1. a free-standing (101) film of 6 cation layers cut from tetragonal (P42/nmc) Hf0.5Zr0.5O2, indexed on a 3.6 × 3.6 × 5.2 Å cell, Hf and Zr in alternate planes, 1×2 cell, bare, doped with 1 Si for Hf per 90 Å² cell, dopants in the middle layers: r2SCAN+rVV10 (remark: not checked against measurements) mean effective coordination number of Si 4.0, mean bond length of Si 1.682 Å, mean Bader charge of Si 3.20 e, mean change in the bond vectors far from the dopants 0.05 Å
2. isolated slab with 6 metal-atom layers built from bulk P42/nmc HfO₂ in the (101) orientation, indexed on a 3.6 × 3.6 × 5.2 Å cell, with 2 H2O taken up on each face, doped with 1 Si for Hf per 45 Å² cell, dopants in the middle layers: r2SCAN+rVV10 (remark: not checked against measurements) mean effective coordination number of Si 4.0, mean bond length of Si 1.688 Å, mean Bader charge of Si 3.20 e, mean change in the bond vectors far from the dopants 0.08 Å